According to TASK on r²SCAN geometries, bulk CdTe (F-43m) in which 6.25% of the cadmium sites are occupied by copper (impurity density 9.0×10²⁰ cm⁻³) (non-SOC calculation, ordered array of charge-neutral dopants, undoped r2SCAN+rVV10 cell parameters) (remark: not checked against measurements) has an average energy of the majority-spin Cu d-derived valence-band level, referenced to the valence band maximum of -0.51 eV, a bottom of the majority-spin Cu d level in the valence band (above the valence band edge) of -0.75 eV, an upper edge of the Cu d states within the valence band in the majority-spin channel, referred to the VBM of -0.23 eV, a percentage filling of the majority-spin Cu-d level within the valence band of 100 % and a share on Cu of the majority-spin Cu d level in the valence band of 33 %.